Formula  Symmetry  Case  Functional  Remark  Result
uncovered (110) face of tungsten  -  surface W atom (bonded to 10 W, and to O of the adsorbate; level with the adsorbate-free surface's top heavy atom; one of 2 alike) beside reacted MoOCl4 (split into Cl2Mo (on W), O (on W) and 2 × Cl (on W)), 0.88 nm⁻² coverage  r²SCAN+rVV10  other products may be lower  W-W bond length (min) 2.67 Å; longest W-W bond distance 3.15 Å; substrate–adsorbate bond distance d(W–O) 2.05 Å
SiMe2(NMe2)2 adsorbed on Si0.5Ge0.5(100), with OH on each dimer's Si and H on its Ge, on alternate sides of the row  -  coverage 0.82 per nm², intact  r²SCAN+rVV10  one random arrangement of the alloy  total Bader charge summed over the adsorbate atoms, net of nuclear charge 0.09 e; VL shift upon adsorption -0.52 eV
initially unpassivated silver (111) surface with chlorine adsorbed to an areal density of 20.8 atoms/nm²  -  removal of one surface atom as Ag(g), 0.86 nm² surface cell  r²SCAN+rVV10  not checked against measurements; a rebuilt layer, which a real surface needn't reach; an upper bound  energy of removal at the most favourable site found, using surface ligands where any are needed 3.57 eV
substitutional nitrogen impurity (N_O) in amorphous InGaZnO4 prepared by melt quenching at 270 K/ps  -  in place of an O atom that was bonded to two Zn (1.87, 1.98 Å) and two In (2.08, 2.22 Å)  HISS  a learned potential made the glass; not checked against measurements, and a related check on crystals missed; a single hole may be bound too weakly; one site in one model  (0/-) CTL below the CBM 1.34 eV; (0/-) CTL above the VBM 1.85 eV
gas-phase reaction LaEt3 + NH3 → LaEt2(NH2) + C2H6  -  -  transition-state theory on r²SCAN-D4//PBE0-D3(BJ)  not checked against measurements; the reactants first form a complex; the barrier from the reactants' complex may be much higher  common logarithm of the pseudo-unimolecular rate constant in s⁻¹ at 200 °C with the co-reactant at 100 Pa 6.7; common logarithm of the pseudo-unimolecular rate constant in s⁻¹ at 300 °C with the co-reactant at 100 Pa 6.1; common logarithm of the pseudo-unimolecular rate constant in s⁻¹ at 400 °C with the co-reactant at 100 Pa 5.7
gaseous As2H4  -  name: diarsane  PBE0-D3(BJ)//ωB97X-D3(BJ)  -  IE_v 8.96 eV; AIE 8.67 eV
hydrogenated a-SiCN containing 39 atom % H (Si36N22C28H54 supercell)  -  reaction Si-N + H2O → Si-OH + H-N of one molecule with one Si-N bond, lowest identified by screening such bonds  rev-vdW-DF2 on r²SCAN+rVV10 geometries  the same calculation in r2SCAN+rVV10 missed its lab check on reaction energies; the glass is a bond-switching model  ΔE_rxn (vs. free molecule + empty glass, negative = favourable) -1.43 eV
4H-SiC  -  carbon self-interstitial adjacent to a silicon-on-carbon antisite (C_i–Si_C), 4H polytype, charge 0, C1 symmetry, local vibrational mode: the highest of 3, mainly a stretch of C-C  RPBE at r²SCAN's lattice  -  ω_harm 1231 cm^-1
gas-phase reaction Hf(OEt)4 → Hf(OEt)3 + OEt  -  -  a collision-limit estimate on PBE0-D3(BJ)  not checked against measurements  log10 of an upper bound on the high-pressure rate constant in s⁻¹ at 200 °C -31.4; log10 of an upper bound on the high-pressure rate constant in s⁻¹ at 300 °C -22.4; log10 of an upper bound on the high-pressure rate constant in s⁻¹ at 400 °C -16.0
polar orthorhombic ZrO2 (space group Pca2_1) with 3.12% of the cations replaced by Ga and 1.56% of the anions replaced by F  -  relaxed lattice parameters and positions (zero stress), one Zr31GaO63F SQS, no configurational averaging  DFT-r2SCAN  not checked against measurements  bulk modulus (Voigt–Reuss–Hill average) 197 GPa; modulus of rigidity (Hill average) 101 GPa
diamond (C)  -  interstitial hydrogen atom adjacent to a substitutional aluminum impurity (H_i–Al_C), in the q = 0 charge state  DFT-r2SCAN  such values missed their lab check  initial-state chemical shift of the carbon 1s binding energy for one atom 1.4 Å from the centre of the defect, referenced to the perfect lattice -0.09 eV; initial-state chemical shift of the carbon 1s binding energy for one atom 1.6 Å from the centre of the defect, referenced to the perfect lattice -1.76 eV; average change in carbon 1s binding energy from its perfect-crystal value for 2 atoms 2.1 Å from the defect center (initial-state approximation) -2.13 eV; mean C 1s BE shift vs. defect-free bulk in the initial-state approximation (2 atoms 2.3 Å from the defect centre, lower-valued of 2 groups at this distance) 0.02 eV; initial-state ΔEB(C 1s) w.r.t. perfect crystal (avg. of 2 atoms at r = 2.3 Å from defect center, higher-valued of 2 site types at this r) 0.24 eV; initial-state chemical shift of the carbon 1s binding energy for one atom 2.5 Å from the centre of the defect, referenced to the perfect lattice 0.65 eV
gas-phase dissociation PH2Et → PH2 + C2H5  -  -  PBE0-D3(BJ)//ωB97X-D3(BJ)  not checked against measurements  bond dissociation energy at 0 K 2.85 eV
GaAs (F-43m) with Si on 1.56% of the As sites (3.4×10²⁰ cm⁻³)  -  periodic array of neutral dopants, at the undoped r2SCAN lattice, no spin-orbit coupling  LAK on r²SCAN geometries  not checked against measurements  EV − EF (undoped host with the same number of holes in jellium) 0.141 eV
non-crystalline In-Ga oxide of metal composition In:Ga = 3:1  -  O atom (bonded to 3 In and 1 Ga; to 2 In and 1 Ga without the defect; 3.02 Å from the defect) at an O vacancy holding one H (charge -1; as H on metal; the missing O was bonded to 3 In and 1 Ga; nearest metals In at 2.1 Å, Ga at 2.2 Å, In at 2.5 Å, In at 2.7 Å and In at 3.7 Å)  DFT-r2SCAN  not checked against measurements; a learned potential made the glass; it may ionize in a larger cell; metals trap two of the electrons, and in HSE06 such forms are almost never as stable as charge +1; without the cell's charged background, about 0.2 eV higher per unit of positive charge; with the core hole its sign may differ  initial-state contribution to the O 1s binding energy shift from the average over O atoms in the defect-free film 0.04 eV; initial-state chemical shift of the O 1s XPS binding energy from the same atom's defect-free value -0.11 eV
cyclo[C(CH2CH3)(SiI)CHCHCHCH](ads) → cyclo[C(CH2CH3)(Si)CHCHCHCH](ads) + I(ads) on the Ni-terminated (100) surface of δ-Ni2Si, indexed with b < a < c  -  -  harmonic transition-state theory on rev-vdW-DF2  this method missed its lab check on barriers  log10 of the forward rate coefficient in s⁻¹ at 200 °C 11.5; log10 of the forward rate coefficient in s⁻¹ at 300 °C 11.7; log10 of the forward rate coefficient in s⁻¹ at 400 °C 11.9; log10(k_rev/s⁻¹) at 300 °C, per site at unit coverages 3.0
CH3N(CH2)CH2 adsorbate on Mo(110)  -  -  r²SCAN+rVV10//rev-vdW-DF2  the same calculation in rev-vdW-DF2 missed its lab check  formation energy E_f with respect to gaseous CH4, NH3 and H2 1.81 eV
dissociation of adsorbed CHNH into adsorbed CNH and H on the Al/Ir-terminated IrAl(110) surface  -  -  harmonic transition-state theory on rev-vdW-DF2  this method missed its lab check on barriers  log10 of the forward rate coefficient in s⁻¹ at 200 °C 2.7; log10 of the forward rate coefficient in s⁻¹ at 300 °C 4.6; log10 of the forward rate coefficient in s⁻¹ at 400 °C 5.9; log10(k_rev/s⁻¹) at 300 °C, per site at unit coverages -0.6
F atom transfer from adsorbed WOF to the Si-terminated (112) surface of tetragonal WSi2, leaving WO*  -  -  harmonic transition-state theory on RPBE//rev-vdW-DF2  -  log10 of the forward rate coefficient in s⁻¹ at 200 °C 2.7; log10 of the forward rate coefficient in s⁻¹ at 300 °C 4.4; log10 of the forward rate coefficient in s⁻¹ at 400 °C 5.7; log10(k_rev/s⁻¹) at 300 °C, per site at unit coverages -0.8
Rb3Au7 intermetallic  Cmmm  r²SCAN geometry, a < c < b setting  PBEsol + Boltzmann transport with a constant mean free path  not checked against measurements  Δρ⊥/ρ0 (orbital, averaged over three axes, Bλ = 100 T·nm) 2.5 %; Δρ⊥/ρ0 (orbital, averaged over three axes, Bλ = 1000 T·nm) 63 %; orbital Δρ∥/ρ0 averaged over three axes at Bℓ = 100 T·nm 0.94 %; orbital Δρ∥/ρ0 averaged over three axes at Bℓ = 1000 T·nm 18 %
amorphous mixed oxide of indium, gallium and zinc in the atomic proportions 2:1:1  -  Ga atom (bonded to 4 O at 1.80 to 1.89 Å), non-defective cell, melt-quench realization 4  DFT-r2SCAN  such values missed their lab check; a learned potential made the glass  C_Q (e²qQ/h) of ⁷¹Ga -19.1 MHz; EFG asymmetry parameter η 0.64
wurtzite AlN with Sr on 4.17% of the cation sites and Ge on 4.17% of the cation sites  -  stress-free, one quasi-random Al44Sr2Ge2N48 cell  DFT-PBEsol  the same calculation in r2SCAN+rVV10 missed its lab check  optical dielectric constant normal to the c-axis 4.75; ε∞,∥ 4.94
cubic BAs  F-43m  interstitial sodium atom (Na_i)  DFT-r2SCAN  -  sodium Bader net charge at a total defect charge of +1 0.76 e
gaseous CH3CH2P(O)OH  -  -  ωB97M-V//ωB97X-D3(BJ)  not checked against measurements  AIE 7.28 eV
vacancy-compensated La-doped Pca2₁ ZrO2, La on 6.25% of cation sites and vacancies on 1.56% of O sites  -  (111) epitaxial film, -2% biaxial strain, alloy modeled by one Zr30La2O63 SQS  HSE06 on r²SCAN+rVV10 geometries  not checked against measurements  computed band-gap energy (counting any defect levels) 5.07 eV